Simulation summary

O vacancy decorated with 2 H atoms near the amorphous Hf0.5Zr0.5O2/amorphous SiO2 interface, 1.2 Å into the amorphous Hf0.5Zr0.5O2 from interface 1 by TASK (remark: one site in one model; a metastable level in HSE06; the passivant doesn't stay bonded at the defect; its depth differs with its charge; the same calculation in HSE06 missed its lab check) => transition level above valence band of amorphous Hf0.5Zr0.5O2 (+3/+2) 0.24 eV